Formula & Symmetry & System & Theory & Remark & Result \\
\hline
cubic MgZn3Se4 & P-43m & Fe replacing Zn (Fe_Zn), ordered phase of the alloy & HSE06 hybrid DFT & - & nearest-neighbour Fe–Se distance, charge state +1 2.42 Å; off-centre displacement of the Fe atom at charge +1 0.01 Å; nearest-neighbour Fe–Se distance, charge state 0 2.49 Å; off-centre displacement of the Fe atom at charge 0 0.00 Å \\
H2 adsorbed on bare Cu(100) & - & coverage 0.99 per nm², intact & vdW-DF2 & the same calculation in r2SCAN+rVV10 missed its lab check & adsorption energy (negative if bound) -0.05 eV \\
europium-doped tetragonal HfO2 (space group P42/nmc) with Eu on 18.8% of its cation sites and compensating vacancies on 4.69% of its O sites & - & zero external stress, random alloy modelled by one Hf26Eu6O61 SQS & DFT (PBEsol) & the same calculation in r2SCAN+rVV10 missed its lab check; the polar phase is strongly distorted; a more distorted form of the stress-free polar phase is lower; the tetragonal cell is distorted, and is tetragonal only on average; nearer to cubic than to tetragonal & ΔE vs. Pca2_1 -92.7 meV per formula unit \\
BPSG dielectric containing three boron and two phosphorus atoms per 14 silicon atoms (represented by Si28B6P4O75) & - & reaction B-O + H2S → B-SH + H-O of one molecule with one B-O bond, reactant complex at one typical site, bond length 1.38 Å, attacked B bound to 3 O, leaving O bound to 1 B and 1 P with a bond angle of 142° & r2SCAN+rVV10 & the glass is a bond-switching model & distance between the attacked B and the leaving O 1.38 Å; B–S distance (attacked atom to the molecule's S) 4.41 Å; distance between the S of the molecule and the transferred H 1.34 Å; internuclear distance r from the migrating H to the leaving-group O 5.05 Å \\
sinoite (disilicon dinitride oxide) & - & F–P defect pair (F_O–P_Si), charge +1, spin 1/2, about C1 symmetry, nucleus: N with 1 P at 1.64 Å and 2 Si at 1.76 to 1.78 Å, 1.64 Å from the atom with the most spin & DD-PBE0 on HSE06 geometries & - & ¹⁴N isotropic hyperfine coupling constant 15.2 MHz; axial part b of the ¹⁴N hyperfine interaction (A∥ = a_iso + 2b) 7.75 MHz; ¹⁴N quadrupole coupling constant e²qQ/h -2.64 MHz; spin density integrated over the atom's Voronoi cell 0.133 electrons \\
aluminum antimonide (AlSb) & - & O replacing Sb (O_Sb), defect charge +1, O in a relaxed off-site position, scattering by free carriers excluded, 1e20 defects per cm³ & r2SCAN + T-matrix and Boltzmann transport & this method missed its lab check on dopants that give free carriers; the defect's scattering is probably a little low & average inverse relaxation time for phonon-defect scattering at 0.5 THz (force-constant change ΔK only) 0.39 ns⁻¹; average inverse relaxation time for phonon-defect scattering at 1 THz (force-constant change ΔK only) 14 ns⁻¹; average inverse relaxation time for phonon-defect scattering at 1.5 THz (force-constant change ΔK only) 130 ns⁻¹; average inverse relaxation time for phonon-defect scattering at 2 THz (force-constant change ΔK only) 94 ns⁻¹; average inverse relaxation time for phonon-defect scattering at 3 THz (force-constant change ΔK only) 120 ns⁻¹ \\
surface reaction Ru(acac)3(ads) → Ru(acac)2(ads) + acac(ads) on Ru(0001) at an initial Al coverage of 13.2 nm⁻² & - & 1.59 nm² cell, acac: acetylacetonate & optB88-vdW//rev-vdW-DF2 & the same calculation in rev-vdW-DF2 missed its lab check on clean surfaces' barriers; the surface itself rearranges; the search may have missed a lower arrangement of the layer; DFT didn't follow the whole path & forward activation barrier from the adsorbed reactant 0.36 eV; transition-state energy relative to the gas-phase reactant -2.52 eV \\
amorphous In-Ga-Zn oxide (In:Ga:Zn = 2:1:3) & - & O vacancy with one H 3.5 Å away (charge 0; as H on metal; the missing O was bonded to 1 Ga and 3 Zn; the metals nearest to the vacant site are Zn at 1.6 Å, Zn at 2.0 Å, Zn at 2.0 Å, Zn at 2.2 Å and Zn at 3.2 Å) & LAK on r2SCAN geometries & not checked against measurements; a learned potential made the glass; this form is never the stable one in HSE06 & RMS field spread σB of the whole In, Ga and H EPR hyperfine pattern about its center of gravity 14.8 mT; root-mean-square width of the entire electron spin resonance spectrum arising from indium, gallium and hydrogen hyperfine interactions (neglecting the nucleus that broadens it most) 12.0 mT; participation ratio (PR) of the spin density as a fraction of a roughly 160-atom cell 0.073 \\
aminated m-HfO2(001) bearing 3.8 μ-NH2 and 3.8 μ-OH per nm² & - & one impact of a neutral 25 eV Ar atom, 0° incidence, aim 0.1 Å from the highest Hf atom, line of flight 1.90 Å from H at +1.2 Å and 1.82 Å from N at +0.4 Å relative to the top, T_slab = 0 K & r2SCAN molecular dynamics & not checked against measurements; one trajectory, not a mean & N_broken (slab bonds, final) 0.00 \\
silicon (Si) & - & Sn–Co defect pair (Sn_Si–Co_i), charge +1, spin 1, about C2v symmetry, nucleus: Sn with 4 Si at 2.52 to 2.57 Å and 1 Co at 2.85 Å, part of the defect, 2.85 Å from the atom with the most spin & r2SCAN on HSE06 geometries & - & spin density integrated over the atom's Voronoi cell -0.013 electrons \\
amorphous In-Ga-Zn oxide (In:Ga:Zn = 1:1:4) & - & O atom (bonded to 1 In and 3 Zn; 2.81 Å from the defect) at interstitial H (charge +1; as a hydroxyl; nearest metals Zn at 2.4 Å, Zn at 2.4 Å, Zn at 2.4 Å, Zn at 2.6 Å and In at 2.7 Å) & r2SCAN meta-GGA & such values missed their lab check; a learned potential made the glass; includes a lasting rearrangement of the glass & ¹⁷O quadrupole coupling constant (C_Q) 3.25 MHz; ηQ 0.53 \\
amorphous ternary oxide containing gallium and zinc in a mole ratio of 1 to 1 & - & O atom (bonded to 2 Ga and 1 Zn; 3.27 Å from the defect) at an O vacancy (charge 0; the missing O was bonded to 1 Ga and 2 Zn; nearest metals Ga at 1.4 Å, Zn at 1.5 Å, Zn at 1.8 Å, Ga at 3.3 Å and Ga at 3.4 Å) & r2SCAN meta-GGA & not checked against measurements; a learned potential made the glass; with the core hole its sign may differ & O 1s BE shift (initial state only) vs. mean O BE of the defect-free film 0.13 eV; O 1s binding energy shift in the initial-state approximation, relative to the same atom without the defect 0.00 eV \\
pristine Pd(111) & - & ordered monolayer of the thiol C8H18S (R-SH → RS* + ½ H2, R = octyl), molecules packed at 5.09 per nm², 1 to a cell & rev-vdW-DF2 & not checked against measurements; r2SCAN+rVV10's magnetism here may be an artefact & energy of reaction per attached molecule starting from the unfunctionalised substrate and the gas (negative if downhill) -2.03 eV; SAM formation energy per area vs the unfunctionalized surface and gas-phase precursor (favorable when negative) -10.3 eV/nm²; work function of the bare surface 5.57 eV \\
RhAl & Pm-3m & K on Rh's site & optB86b-vdW on r2SCAN geometries & not checked against measurements; may not be converged with the cell's size & dissolution energy of K with elemental bulk K and Rh as reference states 6.62 eV \\
interstitial indium near the interface between amorphous HfO2 and the underlying amorphous In3GaZn2O8 & - & 5.3 Å into the amorphous HfO2 from interface 1, bonded to 6 O at charge +3, bonded to 1 Hf + 4 O at charge +1 & HSE06 hybrid DFT & one site in one model; one charge is only metastable; includes a wider rearrangement of the stack; the defect moves or rebonds away from this site; not converged with the cell's size; its depth differs with its charge; this method missed its lab check & (+3/+2) charge transition level above the VBM of amorphous In3GaZn2O8 2.69 eV; separation between the amorphous In3GaZn2O8 conduction-band edge and the +3/+2 trap level, EC − Et -0.42 eV; (+3/+2) charge transition level above the VBM of amorphous HfO2 3.15 eV; separation between the amorphous HfO2 conduction-band edge and the +3/+2 trap level, EC − Et 2.40 eV; (+3/+1) charge transition level above the VBM of amorphous In3GaZn2O8 2.40 eV; separation between the amorphous In3GaZn2O8 conduction-band edge and the +3/+1 trap level, EC − Et -0.13 eV \\
pristine W(110) & - & C atom (bonded to 3 C and Ru) of intact adsorbed Ru(EtCp)2, coverage 0.88 × 10¹⁴ cm⁻² & r2SCAN ΔSCF on r2SCAN+rVV10 geometries & not checked against measurements; partly dissociated, with a bond stretched by over 18% & core-level C 1s binding-energy shift (relative to C bonded to 3 C and Ru in gaseous Ru(EtCp)2, after adding the adsorbate-free surface's work function) -0.33 eV; initial-state part of the C 1s shift (relative to C bonded to 3 C and Ru in gaseous Ru(EtCp)2, after adding the adsorbate-free surface's work function) 1.77 eV; final-state (screening) part of the C 1s shift (relative to C bonded to 3 C and Ru in gaseous Ru(EtCp)2, after adding the adsorbate-free surface's work function) -2.10 eV \\
bare TiN(100) & - & N atom (bonded to 2 C and Ta; N-C 1.44 to 1.46 Å, N-Ta 2.05 Å) of intact adsorbed Ta(NMe2)5, coverage 0.86 per nm² & r2SCAN ΔSCF on r2SCAN+rVV10 geometries & not checked against measurements & initial-state part of the N 1s shift (relative to N bonded to 2 C and Ta in gaseous Ta(NMe2)5, a mean over 5 such atoms, after adding the adsorbate-free surface's work function) 0.48 eV \\
gallium phosphide (GaP) & - & Si–vacancy defect pair (Si_Ga–V_Ga), charge -1, spin 1/2, about C1 symmetry, nucleus: P with 4 Ga at 2.36 to 2.38 Å, 3.84 Å from the atom with the most spin, the lower in isotropic coupling's size of 2 such & r2SCAN on HSE06 geometries & - & spin density integrated over the atom's Voronoi cell 0.042 electrons \\
amorphous ternary oxide containing gallium and zinc in a mole ratio of 1 to 2 & - & O atom (bonded to 1 Ga and 3 Zn; 3.79 Å from the defect) at an O vacancy (charge +2; the missing O was bonded to 1 Ga and 3 Zn; nearest metals Zn at 2.1 Å, Zn at 2.3 Å, Zn at 2.5 Å, Ga at 3.1 Å and Zn at 3.3 Å) & LAK on r2SCAN geometries & such values missed their lab check; a learned potential made the glass; includes a lasting rearrangement of the glass & ¹⁷O quadrupole coupling constant (C_Q) -2.30 MHz \\
cubic diamond (carbon) & - & S–H defect pair (S_C–H_i), charge 0, Cs symmetry, local vibrational mode: the 2nd highest of 3, a bend or wag of H across its bond to S & RPBE at r2SCAN's lattice & - & harmonic vibrational wavenumber 1978 cm⁻¹ \\
β-Si3N4(0001) with 5.3 HF/nm² adsorbed on a surface initially bearing 6.0 F/nm² and 6.0 NH/nm² & - & cell area 1.50 nm² & r2SCAN+rVV10 & a rebuilt layer, which a real surface needn't reach; from a provisional projection & initial mean ICOHP of the Si–N back bonds that survive modification, for surface Si that ends up lifted and bonded to 2 added F -8.20 eV; average ICOHP(Si–N) after modification over the back bonds that remain intact for a lifted surface Si bound to 2 added F -8.80 eV \\
wurtzite AlN & P63mc & Ca on Al's site next to Hf on Al's site, charge -1, spin 1/2, about C1 symmetry, nucleus: Al with 4 N at 1.81 to 1.90 Å, 3.29 Å from the atom with the most spin & HSE06 hybrid DFT & the isotropic part lacks core polarization & principal ²⁷Al hyperfine coupling of smallest magnitude 32.6 MHz; intermediate-magnitude principal value of the ²⁷Al hyperfine tensor 32.9 MHz; aluminum-27 A-tensor principal value with the largest magnitude 37.7 MHz \\
NH2 adsorbed on GaN(10-10), with one OH on each top Ga and one H on each top N & - & coverage 1.01 per nm², intact & rev-vdW-DF2//r2SCAN+rVV10 & not checked against measurements & adsorption energy (negative if bound) -0.42 eV \\
gaseous ZnCl(OtBu) & - & name: (tert-butoxo)chlorozinc & binary-encounter-Bethe (BEB) theory on G0W0 levels//ωB97X-D3(BJ) & not checked against measurements & Maxwellian EII rate coefficient at kT_e = 2 eV 3.1e-16 m³/s; Maxwellian EII rate coefficient at kT_e = 3 eV 3e-15 m³/s; Maxwellian EII rate coefficient at kT_e = 5 eV 2.2e-14 m³/s; Maxwellian EII rate coefficient at kT_e = 10 eV 1.2e-13 m³/s \\
Ni substituting for Si at the coincidence interface of tetragonal WSi2(110) with Ti-terminated TiN(111) & - & one solute atom per 0.71 nm², matched at 4:9 surface cells, rotated by 0.2°, TiN strained by 1.2% and 0.4% & RPBE & the same calculation in r2SCAN missed its lab check; an idealized interface, with no sites tried inside the TiN; the conductor would break within itself first & change in Griffith work of interfacial separation per solute atom (Rice-Wang, negative if embrittling), solute on the TiN fracture surface 0.68 eV \\
interstitial Co atom in hydrogenated amorphous carbon (a-C:H) containing 36 at.% H & - & Fermi level at the middle of the band gap & r2SCAN+rVV10 on r2SCAN geometries & not checked against measurements; the glass is a bond-switching model; charge or spin leaves the guest in some cells & energetically favoured charge state 0.00 e \\
gaseous Ge(hmds)(OH) & - & name: (bis(trimethylsilyl)amido)(hydroxo)germanium & r2SCAN-D4//ωB97X-D3(BJ) & not checked against measurements & IE_v 8.26 eV; IP_ad 7.76 eV; adiabatic electron affinity (EA_a) 0.59 eV; anion vertical detachment energy 1.15 eV \\
Sc–N bond cleavage in Sc(OH)2(H2O)-NHSc(OH)2(H2O) (a cluster model of ScN) by F⁻ in aqueous solution & - & 3 additional explicit waters, etchant concentration 1 mol/L, via initial coordination of the entering group to the metal & PBE0-D3(BJ)/SMD//B3LYP-D4 & this method missed its lab check; includes the metal's uptake of water; the metal may hold too few waters; forms with a further bridge, which can be much lower, were left out & ΔG of the reactant complex vs. separated reactants (25 °C) -32.0 kJ mol⁻¹; relative Gibbs energy of TS1 (Sc-F formation, 25 °C, separated reactants taken as zero) 5.0 kJ mol⁻¹; G(product complex) − G(separated reactants) at 25 °C -118.3 kJ mol⁻¹ \\
6-cation-layer (0001) free-standing slab of La2O3 in the hexagonal P-3m1 phase & - & indexed on a 3.9 × 3.9 × 6.1 Å cell, 2×2 cell, bare, doped with 2 N for O and 1 O vacancy per 53 Å² cell, dopants in the middle layers & r2SCAN+rVV10 & not checked against measurements; the k-mesh can miss a band edge & ionization energy of the surface with the higher vacuum level 4.40 eV; IE (lower-E_vac face) 3.94 eV; electron affinity (E_vac − EC), higher-E_vac face 2.07 eV; χ (surface with lower E_vac) 1.62 eV; calculated VBM–CBM gap (counting any surface states) 2.32 eV \\
an O vacancy near the interface of amorphous ZrO2 on amorphous Al2O3 & - & 0.6 Å into the amorphous ZrO2 from interface 1, at a site bonded to 3 Zr & HSE06 hybrid DFT & one site in one model & net spin moment of the cell at charge 0 0.00 μ_B; shortest Zr-Zr distance across the vacancy in charge state 0 3.23 Å \\
clean rutile GeO2(110) & - & ordered monolayer of the alcohol C4H10O (R-OH → RO* + H*, R = butyl, H* on a surface anion), molecules packed at 3.74 per nm², 2 to a cell & optB88-vdW on rev-vdW-DF2 geometries & this kind of calculation missed its lab check; sensitive to the slab's thickness; such changes were mostly too negative; protons moved, so the layer isn't quite the equation's product & vacuum level shift ΔE_vac on coating, excluding band bending -2.29 eV \\
unpassivated, adsorbate-free Si(001) surface, 2×1 & - & neutral S atom on Si's site, surface supercell of 2.36 nm² & rev-vdW-DF2//r2SCAN+rVV10 & r2SCAN+rVV10 missed its lab check; includes a rearrangement of the surface; its electronic state is in doubt; the reference's carrier lies at the surface, so it depends on that one's depth & ΔE(9→3) between dimer rows, negative when favorable -0.19 eV \\